Crystal, Space group, Case, Functional, Result
ordered Nb₀.₅Ta₀.₅O₂, No. 8, "two-dimensional crystal, 1-layer", LDA, theoretical energy gap 0.0 eV
TiHfN, No. 65, "Pb incorporated on the Hf sublattice (Pb_Hf), Pb doping level: 25%", r2SCAN, length of lattice vector a 6.920 Å; b-axis length 7.920 Å; c 3.124 Å; ⟨d⟩ from the doped site to its 3 NNs 2.546 Å; ΔV/V (per-atom volumes) 3.129 %